Calculated properties

amorphous oxide of In and Ga in the atomic ratio 1:1, O atom (bonded to 1 In and 2 Ga at 1.87 to 2.14 Å), pristine, quenched model 6; DFT-r2SCAN (remark: such values missed their lab check; a learned potential made the glass); ¹⁷O QCC (C_Q) 5.93 MHz; electric-field-gradient (EFG) asymmetry η 0.17
zinc-blende gallium phosphide, Nb_Ga center, charge +1, spin 1/2, about D2d symmetry, nucleus: Ga with 4 P at 2.36 Å, 7.72 Å from the atom with the most spin, mean of 8 alike; PBEsol on HSE06 geometries; site spin magnetisation (Voronoi-cell integration) 0.001 electrons
gaseous IrOCl, name: chlorooxoiridium; G0W0@ωB97X-D3(BJ)//ωB97X-D3(BJ) (remark: not checked against measurements); binding energy of the occupied level numbered 7 from the HOMO, degenerate sets counted once 26.0 eV; binding energy of the occupied level numbered 8 from the HOMO, degenerate sets counted once 30.6 eV
Zn2SnO4 (P4122) with Mo at 1.5×10²¹ cm⁻³ on 6.25% of Zn sites, neutral dopant in a periodic supercell, site coordinated by 6 O, undoped r2SCAN lattice parameters, without SOC; LAK on r2SCAN geometries (remark: not checked against measurements); electron Fermi energy (E_F − E_c) from the unperturbed host band structure at the same carrier concentration 1.361 eV; rigid-band DOS at E_F of the host at the same n-type carrier concentration 2.2e+21 per eV per cm³
hydroxylated monoclinic HfO2(-111), with 2.3 terminal OH and 2.3 bridging OH per nm², I atom (bonded to Si, and to Hf of the surface) of intact adsorbed SiI4, coverage 0.76 per nm²; r2SCAN ΔSCF on r2SCAN+rVV10 geometries (remark: not checked against measurements; partly dissociated, with a bond stretched by over 18%; at best metastable, as a reacted form is lower); I 3d5/2 XPS chemical shift referenced to the I atom bonded to Si in the free SiI4 molecule -1.70 eV; I 3d5/2 CLS in the initial-state approximation, relative to I bonded to Si in isolated SiI4 molecules -0.59 eV; core-hole screening part of the I 3d5/2 CLS relative to I bonded to Si in an isolated SiI4 molecule -1.11 eV
substitutionally W-doped MgZnO2 (Pmc21, 6.25% of Zn sites, 1.3×10²¹ cm⁻³), ordered alloy, periodic array of neutral dopants, at the undoped r2SCAN lattice, site symmetry 1, no spin-orbit coupling; LAK on r2SCAN geometries (remark: not checked against measurements; another form is close in energy, and other methods may prefer it); v_doped/v_undoped (conduction band velocity, supercell folding corrected, at the filling level for one electron per dopant) 0.81; Bloch character of the unfolded conduction band at the filling level for one electron per dopant atom 74 %; fraction of conduction-band weight on tungsten at the level one electron per dopant would fill to 16 %; projection of the pristine host conduction band onto the atom the dopant replaces, at the Fermi energy assuming one electron per dopant 2.0 %
non-crystalline GeSe, reaction Ge-Se + NH3 → Ge-NH2 + H-Se of one molecule with one Ge-Se bond, for cleavage of one representative 2.4 Å bond between the attacked Ge, bound to 2 Se and 2 Ge, and the leaving Se, bridging 2 Ge at 94°; r2SCAN on r2SCAN+rVV10 geometries (remark: the same calculation in r2SCAN+rVV10 missed its lab check on reaction energies; a learned potential made the glass; other bonds change too); energy of reaction from the separated gas molecule and glass, negative when energetically favored 1.51 eV
fifth transition state in the aqueous cleavage of the Si-N bond of Si(NH2)2(OH)-NHSiH3 (a cluster model of silicon nitride) by HF with acetic acid, 3 further explicit waters, etchant at 1 mol/L, its parts already together, associative path; at this point: 2 H transfers; ωB97M-V/SMD//B3LYP-D4; Si(central)–N(leaving) Wiberg index 0.56; central Si atomic charge (IAO) 1.80 e; charge of the departing N atom in the intrinsic atomic orbital basis -1.10 e
amorphous oxide of In and Zn in the atomic ratio 5:1, In atom (bonded to 5 O; 2.58 Å from the defect) at interstitial H (charge +1; as a hydroxyl; nearest metals In at 2.6 Å, In at 2.8 Å, In at 2.9 Å, In at 2.9 Å and In at 3.1 Å); DFT-r2SCAN (remark: not checked against measurements; a learned potential made the glass; without the cell's charged background, about 0.2 eV higher per unit of positive charge; with the core hole its sign may differ); initial-state In 1s core-level shift (CLS) from the mean In binding energy in the defect-free film 0.38 eV; In 1s binding energy shift in the initial-state approximation, relative to the same atom without the defect 0.18 eV
bare Co(0001), ordered monolayer of the thiol C11H22S (R-SH → RS* + ½ H2, R = undec-10-enyl), 4.76 molecules per nm², 1 per cell; r2SCAN+rVV10 on rev-vdW-DF2 geometries (remark: this kind of calculation missed its lab check; such changes were mostly too negative); work function shift ΔΦ on coating -1.53 eV
amorphous oxide of Ga and Zn in the atomic ratio 1:2, O atom (neighbours Ga at 1.86 Å (which has 4 O), Zn at 1.88 Å (4 O), Zn at 2.00 Å (4 O)), undefected host, quenched structure no. 2, broadening width 1 eV, energies corrected to reproduce the experimental peak in ZnO; LAK with a full core hole on r2SCAN geometries (remark: not checked against measurements; a learned potential made the glass); O K-edge absorption cross section at the 1st of 2 peaks 1.04 Mb; maximum cross-section σ_max of O K-edge absorption peak 2 of 2 0.42 Mb
hydroxylated α-Al2O3(1-102), with 4.1 terminal OH and 4.1 bridging OH per nm², after adsorbing 1.6 HF per nm², removal of one surface atom as H2O(g), 1.22 nm² surface cell; r2SCAN+rVV10 (remark: not checked against measurements; an upper bound; the starting surface has a lower form); lowest-energy removal cost among the sites examined, any ligands taken off the surface 1.86 eV